First-principles data

Zr₂O(AsO₄)₂ (C2/m), 600 K / r²SCAN / frequency ω at which the normalized cumulative κ_L reaches 50%: 72 cm-1 / frequency ω at which the normalized cumulative κ_L reaches 90%: 356 cm-1